Task: estimate the TASK result for interstitial oxygen near the interface between amorphous HfO2 and the underlying amorphous SiO2 (in amorphous HfO2, 2.1 Å from interface 2, coordinated by 1 Hf and 1 Si in charge state 0 and by 2 Hf and 1 Si in charge state -2) (remark: one site in one model; a metastable level in HSE06; its depth differs with its charge; the same calculation in HSE06 missed its lab check).
Answer: transition level above valence band of amorphous HfO2 (-1/-2) 0.81 eV